Simulation summary

Task: estimate the DFT-PBE result for NiCoRuGe₆ [P3m1].
Answer: density of states N(E) averaged over approximately E_F ± 0.4 eV 0.476 states/eV per atom

Q: What does AM05 give for neutral Vac_Mo in MoGeSi [I4mm] (27-atom cell)?
A: The density of states N(E) averaged over approximately E_F ± 0.4 eV is 0.167 states/eV per atom.

Q: What does DFT-r2SCAN give for In_Ge in GeSn₇ [P4̄3m] (1 in 4)?
A: The density of states N(E) averaged over approximately E_F ± 0.4 eV is 0.116 states/eV per atom.

Q: What does MS2 give for MoWGeSi₃ [P4mm]?
A: The density of states N(E) averaged over approximately E_F ± 0.4 eV is 0.135 states/eV per atom.

Task: estimate the DFT-PBE result for As substituting for N (site 4 of 4) in Hf4ZrCN4 [R3m] (6.25% As).
Answer: density of states N(E) averaged over approximately E_F ± 0.4 eV 0.294 states/eV per atom

Q: What does DFT-PBE give for Al_Li (site 6 of 6) in Tl₅CdLi₆ [P3m1] (16.7% Al)?
A: The density of states N(E) averaged over approximately E_F ± 0.4 eV is 0.358 states/eV per atom.

Task: estimate the DFT-r2SCAN result for Sn₄S₅Te₂Se [Cm].
Answer: density of states N(E) averaged over approximately E_F ± 0.4 eV 0.115 states/eV per atom and energy of mixing ΔE_mix (reference states: Sn₄S₅Se₃ and Sn₄S₅Te₃, both in space group R3m) 3.795 meV atom⁻¹

Task: estimate the BLYP result for neutral Vac_Ni in ZnCuNi₂ [Fm3̄m] (32-atom cell).
Answer: density of states N(E) averaged over approximately E_F ± 0.4 eV 0.487 states/eV per atom

Q: What does DFT-PBE give for neutral Vac_Ca in Be₂CaGe₂ [P4/nmm] (30-atom cell)?
A: The density of states N(E) averaged over approximately E_F ± 0.4 eV is 0.201 states/eV per atom.

Task: estimate the DFT-PBEsol result for Sn₂Si₄C₅Ge [Pm].
Answer: density of states N(E) averaged over approximately E_F ± 0.4 eV 0.100 states/eV per atom

Task: estimate the DFT-r2SCAN result for GaInNAs [Pm].
Answer: density of states N(E) averaged over approximately E_F ± 0.4 eV 0.094 states/eV per atom

Task: estimate the DFT-r2SCAN result for TiZrN₂ [C2/m].
Answer: density of states N(E) averaged over approximately E_F ± 0.4 eV 0.397 states/eV per atom

Q: What does r2SCAN+rVV10 give for In₄Se₃S [Pm3̄m]?
A: The density of states N(E) averaged over approximately E_F ± 0.4 eV is 0.429 states/eV per atom.

Q: What does DFT-PBEsol give for W_Mo (site 3 of 4) in Mo₄NbTa₂ [Fmm2] (25% W)?
A: The density of states N(E) averaged over approximately E_F ± 0.4 eV is 0.655 states/eV per atom.

Q: What does WC give for Sc₂Ca₂CP₂ [P6̄m2]?
A: The density of states N(E) averaged over approximately E_F ± 0.4 eV is 0.236 states/eV per atom.

Q: What does DFT-PBEsol give for NiAs-type ZrTe?
A: The density of states N(E) averaged over approximately E_F ± 0.4 eV is 0.461 states/eV per atom.